formula & space group & functional & V/N [Å³ per atom] \\
\hline
K2TiOS2 & C2/c, monoclinic & r2SCAN+rVV10 & 22 \\
RbCuTe & Pmma, orthorhombic & r2SCAN+rVV10 & 34 \\
Ag4TeSe3S4 & P1, triclinic & DFT (PBEsol) & 23 \\
Na2PtH2 & I4/mmm, tetragonal & DFT (r2SCAN) & 14 \\